{"compound": "gallium zinc oxide (amorphous, 5 Ga per 1 Zn)", "system": "O atom (bonded to 2 Ga and 1 Zn; to 3 Ga and 1 Zn without the defect; 2.02 Å from the defect) at interstitial H (charge -1; as a hydroxyl; nearest metals Ga at 2.4 Å, Ga at 2.6 Å, Ga at 2.6 Å, Ga at 2.8 Å and Zn at 2.8 Å)", "method": "LAK on r2SCAN geometries", "remark": "such values missed their lab check; a learned potential made the glass; it may ionize in a larger cell; metals trap two of the electrons, and in HSE06 such forms are almost never as stable as charge +1; includes a lasting rearrangement of the glass", "electric quadrupole coupling constant C_Q of the O-17 nucleus [MHz]": 3.41}
{"compound": "a-InGaZnO4 model prepared by cooling at 270 K/ps", "system": "O atom (bonded to 2 In and 2 Zn; 3.48 Å from the defect) at interstitial H (charge -1; as a hydroxyl; nearest metals Zn at 2.5 Å, In at 2.5 Å, In at 2.7 Å, Zn at 2.7 Å and Zn at 2.8 Å)", "method": "DFT (r2SCAN)", "remark": "such values missed their lab check; a learned potential made the glass; the structure isn't a minimum in HSE06; it may ionize in a larger cell; metals trap two of the electrons, and in HSE06 such forms are almost never as stable as charge +1; includes a lasting rearrangement of the glass", "electric quadrupole coupling constant C_Q of the O-17 nucleus [MHz]": -2.17, "quadrupolar asymmetry": 0.59}
{"compound": "indium gallium oxide (amorphous, 1 In per 1 Ga)", "system": "O atom (bonded to 1 In and 2 Ga; 3.13 Å from the defect) at an O vacancy holding one H (charge +1; as H on metal; the missing O was bonded to 2 In and 1 Ga; nearest metals Ga at 1.7 Å, In at 2.1 Å, In at 2.8 Å, Ga at 3.1 Å and Ga at 3.2 Å)", "method": "DFT (r2SCAN)", "remark": "such values missed their lab check; a learned potential made the glass", "electric quadrupole coupling constant C_Q of the O-17 nucleus [MHz]": 4.41, "quadrupolar asymmetry": 0.31}
{"compound": "amorphous phase of In-Ga-Zn-O with 3:1:2 cation stoichiometry", "system": "O atom (bonded to 3 In at 1.99 to 2.19 Å), defect-free, quenched sample 4", "method": "r2SCAN with semicore states", "remark": "such values missed their lab check; a learned potential made the glass", "electric quadrupole coupling constant C_Q of the O-17 nucleus [MHz]": -5.13}
{"compound": "amorphous phase of In-Ga-Zn-O with 10:1:1 cation stoichiometry", "system": "O atom (bonded to 4 In; 1.81 Å from the defect) at an O vacancy holding one H (charge +1; as H on metal; the missing O was bonded to 4 In; nearest metals In at 2.1 Å, In at 2.2 Å, In at 2.3 Å, In at 2.6 Å and In at 3.5 Å)", "method": "DFT (r2SCAN)", "remark": "such values missed their lab check; a learned potential made the glass; the sign means little, as η is near 1", "electric quadrupole coupling constant C_Q of the O-17 nucleus [MHz]": -2.49, "quadrupolar asymmetry": 0.93}
{"compound": "amorphous phase of In-Ga-Zn-O with 4:2:3 cation stoichiometry", "system": "O atom (bonded to 1 In and 3 Zn at 1.93 to 2.32 Å), defect-free, quenched sample 4", "method": "HSE06 on r2SCAN geometries", "remark": "such values missed their lab check; a learned potential made the glass", "electric quadrupole coupling constant C_Q of the O-17 nucleus [MHz]": 3.26}
{"compound": "amorphous Ga-Zn oxide (Ga:Zn = 1:2)", "system": "O atom (bonded to 4 Zn; 3.17 Å from the defect) at an O vacancy (charge +2; the missing O was bonded to 1 Ga and 3 Zn; nearest metals Ga at 2.1 Å, Zn at 2.2 Å, Zn at 2.4 Å, Zn at 3.1 Å and Zn at 3.1 Å)", "method": "DFT (r2SCAN)", "remark": "such values missed their lab check; a learned potential made the glass", "electric quadrupole coupling constant C_Q of the O-17 nucleus [MHz]": 2.09, "quadrupolar asymmetry": 0.34}
{"compound": "indium zinc oxide (amorphous, 1 In per 5 Zn)", "system": "O atom (bonded to 1 In and 3 Zn at 1.91 to 2.16 Å), defect-free, quenched sample 2", "method": "HSE06 on r2SCAN geometries", "remark": "such values missed their lab check; a learned potential made the glass", "electric quadrupole coupling constant C_Q of the O-17 nucleus [MHz]": -1.71}
{"compound": "amorphous In-Ga-Zn oxide (In:Ga:Zn = 5:1:3)", "system": "O atom (bonded to 2 In and 2 Zn; 3.45 Å from the defect) at interstitial H (charge +1; as a hydroxyl; nearest metals In at 2.3 Å, In at 2.5 Å, In at 2.6 Å, Ga at 2.6 Å and In at 3.2 Å)", "method": "DFT (r2SCAN)", "remark": "such values missed their lab check; a learned potential made the glass", "electric quadrupole coupling constant C_Q of the O-17 nucleus [MHz]": -2.01, "quadrupolar asymmetry": 0.79}
{"compound": "gallium zinc oxide (amorphous, 2 Ga per 1 Zn)", "system": "O atom (bonded to 2 Ga and 1 Zn at 1.82 to 2.00 Å), defect-free, quenched sample 1", "method": "HSE06 on r2SCAN geometries", "remark": "such values missed their lab check; a learned potential made the glass", "electric quadrupole coupling constant C_Q of the O-17 nucleus [MHz]": 5.07}
{"compound": "amorphous In-Ga-Zn oxide (In:Ga:Zn = 1:3:6)", "system": "O atom (bonded to 1 Ga and 2 Zn; to 1 Ga and 3 Zn without the defect; 2.36 Å from the defect) at an O vacancy holding one H (charge -1; as H on metal; the missing O was bonded to 1 Ga and 3 Zn; nearest metals Ga at 1.7 Å, Zn at 2.0 Å, Zn at 2.7 Å, Zn at 3.1 Å and Zn at 3.2 Å)", "method": "HSE06 on r2SCAN geometries", "remark": "such values missed their lab check; a learned potential made the glass; it may ionize in a larger cell; metals trap two of the electrons, and in HSE06 such forms are almost never as stable as charge +1", "electric quadrupole coupling constant C_Q of the O-17 nucleus [MHz]": 5.16}
{"compound": "indium zinc oxide (amorphous, 5 In per 1 Zn)", "system": "O atom (bonded to 2 In and 2 Zn at 1.95 to 2.19 Å), defect-free, quenched sample 2", "method": "HSE06 on r2SCAN geometries", "remark": "such values missed their lab check; a learned potential made the glass", "electric quadrupole coupling constant C_Q of the O-17 nucleus [MHz]": 2.42}
{"compound": "amorphous phase of In-Ga-Zn-O with 2:2:1 cation stoichiometry", "system": "O atom (bonded to 2 In and 1 Ga; 3.55 Å from the defect) at interstitial H (charge +1; as a hydroxyl; nearest metals Ga at 2.5 Å, Ga at 2.5 Å, In at 2.6 Å, Ga at 2.7 Å and In at 3.1 Å)", "method": "HSE06 on r2SCAN geometries", "remark": "such values missed their lab check; a learned potential made the glass", "electric quadrupole coupling constant C_Q of the O-17 nucleus [MHz]": 6.18}
{"compound": "amorphous In-Ga oxide (In:Ga = 3:1)", "system": "O atom (bonded to 4 In; 3.21 Å from the defect) at interstitial H (charge +1; as a hydroxyl; nearest metals In at 2.8 Å, Ga at 2.9 Å, In at 2.9 Å, In at 3.1 Å and In at 3.1 Å)", "method": "LAK on r2SCAN geometries", "remark": "such values missed their lab check; a learned potential made the glass; includes a lasting rearrangement of the glass", "electric quadrupole coupling constant C_Q of the O-17 nucleus [MHz]": -2.18}
{"compound": "indium zinc oxide (amorphous, 1 In per 1 Zn)", "system": "O atom (bonded to 1 In and 3 Zn; 3.08 Å from the defect) at an O vacancy holding one H (charge +1; as H on metal; the missing O was bonded to 3 In and 1 Zn; nearest metals Zn at 1.9 Å, In at 2.2 Å, In at 2.6 Å, In at 2.7 Å and Zn at 2.7 Å)", "method": "HSE06 on r2SCAN geometries", "remark": "such values missed their lab check; a learned potential made the glass", "electric quadrupole coupling constant C_Q of the O-17 nucleus [MHz]": -1.44}
{"compound": "amorphous phase of In-Ga-Zn-O with 5:1:6 cation stoichiometry", "system": "O atom (bonded to 3 In; 2.36 Å from the defect) at interstitial H (charge -1; as a hydroxyl; nearest metals Zn at 2.4 Å, In at 2.6 Å, In at 2.8 Å, In at 2.9 Å and In at 3.1 Å)", "method": "LAK on r2SCAN geometries", "remark": "such values missed their lab check; a learned potential made the glass; metals trap two of the electrons, and in HSE06 such forms are almost never as stable as charge +1; includes a lasting rearrangement of the glass", "electric quadrupole coupling constant C_Q of the O-17 nucleus [MHz]": 2.46}
{"compound": "amorphous In-Ga-Zn oxide (In:Ga:Zn = 2:1:1)", "system": "O atom (bonded to 3 In; to 3 In and 1 Zn without the defect; 3.32 Å from the defect) at an O vacancy holding one H (charge -1; as H on metal; the missing O was bonded to 3 In and 1 Zn; nearest metals Zn at 1.8 Å, In at 2.2 Å, In at 2.7 Å, In at 2.8 Å and In at 3.4 Å)", "method": "HSE06 on r2SCAN geometries", "remark": "such values missed their lab check; a learned potential made the glass; it may ionize in a larger cell; metals trap two of the electrons, and in HSE06 such forms are almost never as stable as charge +1", "electric quadrupole coupling constant C_Q of the O-17 nucleus [MHz]": 5.26}
{"compound": "amorphous Ga2O3", "system": "O atom (bonded to 3 Ga at 1.86 to 1.94 Å) (the 2nd highest in coupling of 3 such), defect-free, quenched sample 2", "method": "DFT (r2SCAN)", "remark": "such values missed their lab check; a learned potential made the glass", "electric quadrupole coupling constant C_Q of the O-17 nucleus [MHz]": 5.75, "quadrupolar asymmetry": 0.77}
{"compound": "amorphous In-Ga-Zn oxide (In:Ga:Zn = 2:1:2)", "system": "O atom (neighbours Ga at 1.82 Å (which has 4 O), Zn at 2.01 Å (4 O), In at 2.08 Å (4 O); 2.77 Å from the defect) at an O vacancy (charge +2; the missing O was bonded to 1 Ga and 3 Zn; nearest metals Ga at 2.1 Å, Zn at 2.2 Å, Zn at 2.3 Å, Zn at 2.7 Å and Zn at 3.2 Å)", "method": "LAK on r2SCAN geometries", "remark": "such values missed their lab check; a learned potential made the glass; includes a lasting rearrangement of the glass", "electric quadrupole coupling constant C_Q of the O-17 nucleus [MHz]": 4.92, "quadrupolar asymmetry": 0.83}
{"compound": "amorphous In-Zn oxide (In:Zn = 1:3)", "system": "O atom (bonded to 1 In and 2 Zn; to 1 In and 3 Zn without the defect; 3.03 Å from the defect) at an O vacancy holding one H (charge +1; as H on metal; the missing O was bonded to 1 In and 3 Zn; nearest metals Zn at 1.9 Å, Zn at 1.9 Å, Zn at 2.5 Å, In at 2.7 Å and In at 3.3 Å)", "method": "LAK on r2SCAN geometries", "remark": "such values missed their lab check; a learned potential made the glass; the structure isn't a minimum in HSE06", "electric quadrupole coupling constant C_Q of the O-17 nucleus [MHz]": -4.66}
{"compound": "amorphous phase of In-Ga-Zn-O with 1:1:2 cation stoichiometry", "system": "O atom (of a hydroxyl; neighbours Ga at 1.87 Å (which has 4 O), Zn at 1.93 Å (4 O); H at 1.012 Å; 1.01 Å from the defect) at interstitial H (charge +1; as a hydroxyl; nearest metals Zn at 2.3 Å, Ga at 2.4 Å, Ga at 2.7 Å, Zn at 2.9 Å and Zn at 3.1 Å)", "method": "HSE06 on r2SCAN geometries", "remark": "such values missed their lab check; a learned potential made the glass; includes a lasting rearrangement of the glass; the sign means little, as η is near 1", "electric quadrupole coupling constant C_Q of the O-17 nucleus [MHz]": 4.91, "quadrupolar asymmetry": 0.81}
{"compound": "indium gallium oxide (amorphous, 1 In per 5 Ga)", "system": "O atom (bonded to 3 Ga; 3.69 Å from the defect) at interstitial H (charge +1; as a hydroxyl; nearest metals Ga at 2.3 Å, Ga at 2.4 Å, Ga at 2.5 Å, Ga at 2.8 Å and Ga at 3.4 Å)", "method": "DFT (r2SCAN)", "remark": "such values missed their lab check; a learned potential made the glass; includes a lasting rearrangement of the glass", "electric quadrupole coupling constant C_Q of the O-17 nucleus [MHz]": 6.05, "quadrupolar asymmetry": 0.29}
{"compound": "indium gallium oxide (amorphous, 1 In per 2 Ga)", "system": "O atom (bonded to 1 In and 2 Ga; 3.08 Å from the defect) at an O vacancy (charge 0; the missing O was bonded to 1 In and 3 Ga; nearest metals In at 1.8 Å, Ga at 1.9 Å, Ga at 2.3 Å, Ga at 2.3 Å and Ga at 3.2 Å)", "method": "DFT (r2SCAN)", "remark": "such values missed their lab check; a learned potential made the glass", "electric quadrupole coupling constant C_Q of the O-17 nucleus [MHz]": 5.62, "quadrupolar asymmetry": 0.25}
{"compound": "amorphous In-Ga-Zn oxide (In:Ga:Zn = 1:2:1)", "system": "O atom (bonded to 1 In, 1 Ga and 1 Zn; 3.78 Å from the defect) at an O vacancy holding one H (charge +1; as H on metal; the missing O was bonded to 3 Ga; nearest metals Ga at 1.9 Å, Ga at 2.3 Å, Ga at 2.3 Å, Zn at 2.5 Å and Ga at 3.4 Å)", "method": "HSE06 on r2SCAN geometries", "remark": "such values missed their lab check; a learned potential made the glass", "electric quadrupole coupling constant C_Q of the O-17 nucleus [MHz]": 6.11}
{"compound": "amorphous In-Ga-Zn oxide (In:Ga:Zn = 1:3:2)", "system": "O atom (bonded to 1 In and 2 Zn at 1.92 to 2.01 Å), defect-free, quenched sample 1", "method": "HSE06 on r2SCAN geometries", "remark": "such values missed their lab check; a learned potential made the glass", "electric quadrupole coupling constant C_Q of the O-17 nucleus [MHz]": 5.51}
{"compound": "amorphous phase of In-Ga-Zn-O with 4:1:1 cation stoichiometry", "system": "O atom (bonded to 4 In; 2.70 Å from the defect) at an O vacancy holding one H (charge +1; as H on metal; the missing O was bonded to 3 In and 1 Ga; nearest metals In at 2.2 Å, In at 2.2 Å, In at 2.3 Å, Ga at 2.4 Å and In at 3.1 Å)", "method": "HSE06 on r2SCAN geometries", "remark": "such values missed their lab check; a learned potential made the glass", "electric quadrupole coupling constant C_Q of the O-17 nucleus [MHz]": -2.42}